Computed values

At the optB88-vdW//rev-vdW-DF2 level, the reaction CO2* → CO* + O* on Rh(111) (remark: the same calculation in rev-vdW-DF2 missed its lab check) shows an activation barrier from the adsorbed reactant of 0.53 eV and an energy of the transition state relative to the gas-phase reactant of 0.30 eV.

According to ωB97M-V without VV10//ωB97X-D3(BJ), gaseous SbH(NHMe)2 (name: hydridobis(methylamido)antimony) has a dipole moment of 1.35 D.

At the r²SCAN level, C at the Σ9 (114)[1-10] symmetric tilt grain boundary in bcc W (1.17 solute atoms per nm²) (remark: this method missed its lab check) shows a segregation energy from its most stable site in bulk W (negative if bound) (most stable site) of -3.21 eV.

According to r²SCAN, fcc Cu(111) with a thin melt-quenched Ru overlayer (layer atom density 30 per nm², sample mean (N = 2), simulation cell area 89 Å²) (remark: a learned potential made the layer) has a mean Cu-Ru bond length between added atoms and the substrate of 2.80 Å.

According to r²SCAN+rVV10, yttrium and tantalum co-doped tetragonal-phase HfO2 (P42/nmc), at 6.25% and 6.25% of cation sites, respectively (0% biaxial strain relative to the polar phase's (001) plane, lowest-energy orientation for this phase, one Hf28Y2Ta2O64 SQS cell) (remark: not checked against measurements; the tetragonal cell is distorted, and is tetragonal only on average) has a shortest edge of the pseudocubic cell of 5.030 Å, a middle edge of the pseudocubic cell of 5.077 Å and a longest edge of the pseudocubic cell of 5.239 Å.

At the transition-state theory on optB88-vdW//r²SCAN+rVV10 level, the reaction N-H* + SiMe3(NHSiMe3) → N-SiMe3* + SiMe3(NH2) (SiMe3(NHSiMe3) = hexamethyldisilazane) on amorphous Si3N4 with 4.3×10¹⁴ cm⁻² NH2 and 4.3×10¹⁴ cm⁻² NH (in-plane cell area 1.16 nm², pressure of the gas 10 Pa) (remark: r2SCAN+rVV10 missed its lab check on sticking probabilities; its edge-sharing tetrahedra may be unusually reactive; one patch of a glass that a learned potential made; the slab has a lower form) shows a log10 of the net rate per site in s⁻¹, ignoring competing reactions (150 °C) of -10.6, a log10 of the net rate per site in s⁻¹, ignoring competing reactions (250 °C) of -9.0, a log10 of the net rate per site in s⁻¹, ignoring competing reactions (350 °C) of -7.8 and a log10 of the net rate per site in s⁻¹, ignoring competing reactions (450 °C) of -7.0.

According to scalar-relativistic Hartree-Fock, an isolated pair of neutral C and Pt atoms (lowest electronic state found, head-on collision, by centre-of-mass energy) (remark: not checked against measurements; lacks spin-orbit coupling, which matters here) has a distance of closest approach (at 1 eV) of 1.396 Å, a distance of closest approach (at 3 eV) of 1.332 Å, a distance of closest approach (at 10 eV) of 1.208 Å, a distance of closest approach (at 30 eV) of 1.048 Å and a distance of closest approach (at 100 eV) of 0.844 Å.

According to ωB97X-D3(BJ), gaseous SiF2(OMe) (name: difluoro(methoxo)silicon) has a zero-point energy of 1.319 eV, a lowest harmonic wavenumber of 40 cm-1 and a highest harmonic wavenumber of 3160 cm-1.

According to r²SCAN-D4//ωB97X-D3(BJ), the gas-phase ion-pair formation e⁻ + ScCl3(NCMe) → ScCl3⁻ + MeCN⁺ + e⁻ (NCMe: acetonitrile) (remark: not checked against measurements) has a thermochemical threshold energy at 0 K of 11.23 eV.

According to PBE0-D3(BJ), the gas-phase reaction SiH2I2 + HF → SiHFI2 + H2 has a magnitude of the transition state's imaginary frequency of 1131 cm-1, a F-H distance in the transition state (breaking bond) of 1.208 Å, a Si-H distance in the transition state (breaking bond) of 1.668 Å, a H-H distance in the transition state (forming bond) of 0.980 Å and a Si-F distance in the transition state (forming bond) of 1.907 Å.

According to r²SCAN+rVV10, (Y, Sc)-codoped Hf0.5Zr0.5O2 in the antipolar Pbca structure (3.12% and 3.12% cation substitution, respectively, with compensating vacancies at 1.56% of O sites) (zero pressure, one Hf15Zr15YScO63 SQS) has a mean Bader charge of Y of 2.25 e, a mean Bader charge of Hf of 2.73 e, a mean Bader charge of Zr of 2.69 e, a mean Bader charge of Sc of 2.09 e and a mean Bader charge of O of -1.36 e.

At the HSE level, N on O's site in amorphous In-Ga oxide (In:Ga = 1:2) (Fermi level at the conduction band minimum, against ½N2 and ½O2) (remark: a learned potential made the glass; not checked against measurements, and a related check on crystals missed; a single hole may be bound too weakly) shows a standard deviation over sites of the formation energy (charge 0) of 0.33 eV.

According to r²SCAN with HSE06 band edges, Ga on Hf's site in HfZrO4 (P-1) (an ordered alloy, with the pure elements as reservoirs) (remark: not checked against measurements) has a formation energy with Fermi level in mid gap of 6.45 eV and a most stable charge with Fermi level in mid gap of -1 e.

At the r²SCAN level, S at the Rh(111)/N-terminated wurtzite AlN(000-1) coincidence interface (lowest-energy interstitial site, 1 solute per 0.75 nm², 4:3 surface-cell coincidence, twist 30°, AlN strain -0.1% and -0.1%) (remark: not checked against measurements; an idealized interface, with no sites tried inside the AlN) shows a segregation energy from a substitutional site in bulk Rh (negative if bound) of 0.11 eV.

At the ωB97X-D3(BJ) level, the protolytic elimination of CH3CHCH2 from Co(CH2CHCH2)(CO)3 + HCl to form CoCl(CO)3 in the gas phase shows an activation entropy at 298 K and 1 bar (from separated reactants, triplet path) of -96.9 J/(mol K) and a zero-point contribution to the activation enthalpy (from separated reactants, triplet path) of -12.8 kJ/mol.

According to PBEsol ΔSCF on HSE06 geometries, an O atom (bonded to 1 Si at 1.55 Å; 2.9 Å from the defect's centre; 3.7 Å into the amorphous SiO2 from the interface) at a Si dangling bond (backed by three O) with added O (charge -1; 3.0 Å into the amorphous SiO2 from the interface) in a stack of Si(001)–SiO2 interface (remark: atoms' shifts narrowly missed their lab check; one small model of the interface; a bond of the stack has broken) has a core-level O 1s binding-energy shift (relative to the mean line inside the amorphous SiO2 without the defect) of -4.03 eV, an initial-state part of the O 1s shift (relative to the mean line inside the amorphous SiO2 without the defect) of -3.48 eV and a final-state (screening) part of the O 1s shift (relative to the mean line inside the amorphous SiO2 without the defect) of -0.55 eV.

At the PBEsol ΔSCF on r²SCAN+rVV10 geometries level, a C atom (bonded to 3 H and C; C-C 1.53 Å; one of 3 alike) of intact adsorbed SiH3(NiPr2) on pristine surface of amorphous InGaZnO4 (adsorbed at an areal density of 0.86/nm²) (remark: its lab check passed, but had no case like this; one small patch, and a learned potential made the glass; partly dissociated, with a bond stretched by over 18%; at best metastable, as a reacted form is lower; a bond of the surface opens) shows a core-level C 1s binding energy (from the vacuum level of the adsorbate-free surface, calibrated to one measured line) of 291.01 eV.

According to r²SCAN-D4//ωB97X-D3(BJ), an intermediate complex in the gas-phase oxidative addition reaction of Pt(CH3)2 with N2H4 yielding Pt(CH3)2(NH2)2 (singlet state, old and new bonds both present) (remark: not checked against measurements) has an enthalpy at 298 K relative to the separated reactants of -74.3 kJ/mol.

At the r²SCAN level, a Ti atom (bonded to 6 N at 2.10 to 2.14 Å; 4.2 Å into the electrode from the electrode's outer plane) in a stack of TiN(001)/a-Ta2O5/TiN(001) MIM structure (remark: one small model of the interface) shows a Bader charge of Ti (ground state) of 1.82 e.

At the r²SCAN + T-matrix and Boltzmann transport level, a Cl-for-N substitution (Cl_N) in boron nitride (F-43m) (q = +1, 1 unpaired spin, defect density 1e20 cm⁻³, without phonon-carrier scattering) (remark: this method missed its lab check on dopants that give free carriers; the defect's scattering is probably a little low; leaves out scattering by the defect's spin or reorientation) shows a reduction of the lattice thermal conductivity at 300 K of 51 % and an added thermal resistivity at 300 K of 1.3 m K/kW.

At the r²SCAN+rVV10 level, single Cs atom on freestanding monolayer h-BN with a tetravacancy (one B and its three nearest neighbours missing) (transition-state structure for through-plane migration across the sheet) shows a distance from the sheet's mid-plane of 0.00 Å, a Bader charge of Cs of 0.60 e, a Hirshfeld moment of Cs of 0.13 μB, a net spin moment of 1 μB, a shortest Cs-B distance of 2.49 Å and a shortest Cs-N distance of 2.74 Å.

According to r²SCAN+rVV10, polar orthorhombic (Pca21) ZrO2 with Ce on 6.25% of the cation sites ((001) film at -1% biaxial strain, one quasi-random Zr30Ce2O64 cell, uniform polarization reversal with the polar and spacer layers swapping roles) has a volume per cation site (at the transition state) of 33.96 Å³ and a computed band gap (at the transition state) of 2.62 eV.

According to LDA on r²SCAN+rVV10 geometries, the 6-cation-layer free-standing (10-10) slab of hexagonal wurtzite ZnO (P63mc) ((2×1) surface cell, 2 × (O → NH) substitution per face per 34 Å²) (remark: not checked against measurements; unsure, as the film's gap is nearly or fully closed in r2SCAN+rVV10; sensitive to the arrangement of H) has a magnitude of the difference between its faces' vacuum levels of 0.00 eV.

According to PBEsol + defect scattering theory, substitutional Hf (Hf_Ag) in metallic silver (Fm-3m) has a residual resistivity in the dilute limit of 11.5 μΩ cm per at.%.

At the PBE0-D3(BJ) on r²SCAN+rVV10 geometries level, the reaction Si-C + NH3 → Si-NH2 + H-C of one molecule with one Si-C bond in hydrogenated amorphous silicon carbonitride (SiCN:H) with 39% H (modelled as Si36N22C28H54) (lowest found in a search over such bonds) (remark: barely checked against measurements; the glass is a bond-switching model; probably about 0.2 eV too low, to judge by coupled cluster on molecules) shows a transition-state energy (relative to the free gas and the empty glass) of 0.47 eV.

At the optB88-vdW on rev-vdW-DF2 geometries level, an ordered monolayer of the thiol C10H5F17S (R-SH → RS* + ½ H2, R = 1H,1H,2H,2H-perfluorodecyl) on clean Mo(110) (1-molecule cell, 3.58 molecules/nm²) (remark: this kind of calculation missed its lab check; such changes were mostly too negative; noisy by about 0.05 eV) shows a change in work function on coating of 0.00 eV.

At the PW6B95-D3(BJ)//ωB97X-D3(BJ) level, the gas-phase reaction Hf(CH3O)3Cp + Si(NH2)4 → Hf(CH3O)3(NH2) + Si(NH2)3(cyclo[CHCHCHCHCH]) (second reactant: a molecular model of an amino group; surface modeled: silicon nitride) (remark: not checked against measurements; another of the model's groups binds in the highest saddle, which may lie too low) shows a transition-state enthalpy at 298 K (relative to the separated reactants, singlet path, step 1 of 2) of 82.1 kJ/mol.

According to optB88-vdW//rev-vdW-DF2, the reaction Mo((CH3)3CN)2(CH3NCH2)(N(CH3)2)* → Mo((CH3)3CN)2(N(CH3)2)* + CH3NCH2* on Mo/N-terminated β-Mo2N(001) (remark: this method puts whole depositions too far uphill; the program warned about an electronic state) has a reaction energy (each species adsorbed separately) of -0.60 eV.

According to r²SCAN+rVV10, bare NiAl(110) following chlorine adsorption, 13.0 × 10¹⁴ cm⁻² Cl added (A = 0.92 nm² per surface cell) (remark: a rebuilt layer, which a real surface needn't reach; from a provisional projection) has a mean ICOHP of the intact back bonds to Al before the modification (surface Ni bonded to 1 Cl of the added atoms) of -1.55 eV and a mean ICOHP of the intact back bonds to Al after the modification (surface Ni bonded to 1 Cl of the added atoms) of -1.56 eV.

At the r²SCAN+rVV10 level, the reaction GeH4(g) + Cl* → H* + GeH3Cl(g) (exchange with a surface group; the two bonds swap partners) at a surface Ge atom on Cl-terminated Ge(111) (lateral cell area of 1.25 nm²) (remark: not checked against measurements) shows an adsorption energy before reaction (negative if bound) of -0.14 eV, a reaction energy (from the separated reactants to the separated products) of 0.01 eV, a reaction energy (from the separated reactants to the adsorbed products, before desorption) of -0.24 eV and a desorption energy of the gaseous product of 0.25 eV.

According to transition-state theory with Eckart tunneling on ωB97M-V//ωB97X-D3(BJ), the gas-phase reaction Zr(N(CH3)2)4 + cyclo[OSiH2OSiH2] → Zr(OSiH2OSiH2N(CH3)2)(N(CH3)2)3 (second reactant: a molecular model of a siloxane ring of two Si; surface modeled: silica) (remark: not checked against measurements; in ωB97M-V at 300 °C it's limited by collisions, so only an upper bound; overstated, as the saddle lies below the reactants) has a log10 of the rate constant in cm³ molecule⁻¹ s⁻¹ (100 °C, high-pressure limit) of -9.6, a log10 of the rate constant in cm³ molecule⁻¹ s⁻¹ (200 °C, high-pressure limit) of -9.5, a log10 of the rate constant in cm³ molecule⁻¹ s⁻¹ (300 °C, high-pressure limit) of -9.5 and a log10 of the rate constant in cm³ molecule⁻¹ s⁻¹ (400 °C, high-pressure limit) of -9.4.

At the LDA level, layered hexagonal (held flat) Al0.75Sc0.25N with Zn on 8.33% of the cation sites and Si on 8.33% of the cation sites (stress-free, one quasi-random Al28Sc12Si4Zn4N48 cell) (remark: not checked against measurements) shows a lattice constant a of 3.369 Å and a lattice constant c of 4.226 Å.